Simulation summary

1. monoclinic Y₄NiPd₃As₄ (Pm): GGA-PBEsol (remark: doubtful: the cell and its end members may not have kept one structure) energy of mixing from YPdAs and YNiAs in the Pnma structure 19.41 meV/atom